Simulation summary

When a Hg dopant on a Si site (HgSi) in zinc-blende SiGe (space group No. 216) (an ordered alloy, charge 0, spin 1, about C3v symmetry, nucleus: Ge with 3 Si at 2.36 to 2.39 Å and 1 Hg at 2.59 Å, with the most spin, mean of 3 alike) is calculated with HSE06 (remark: the ground state is unsure; the isotropic part lacks core polarization), the principal HFCC A(⁷³Ge), smallest in magnitude is -6.02 MHz, the ⁷³Ge principal hyperfine coupling constant of intermediate magnitude is -6.56 MHz and the ⁷³Ge principal hyperfine coupling constant (largest in magnitude) is -25.9 MHz. When an Ir dopant on a Ge site (IrGe) in tetragonal GeO2 (charge 0, spin 1/2, about D2h symmetry, nucleus: Ge with 6 O at 1.88 to 1.91 Å, 3.44 Å from the atom with the most spin, mean of 4 alike) is calculated with HSE06 (remark: the isotropic part lacks core polarization), the principal HFCC A(⁷³Ge), smallest in magnitude is 0.80 MHz, the ⁷³Ge principal hyperfine coupling constant of intermediate magnitude is 0.89 MHz and the ⁷³Ge principal hyperfine coupling constant (largest in magnitude) is 0.96 MHz.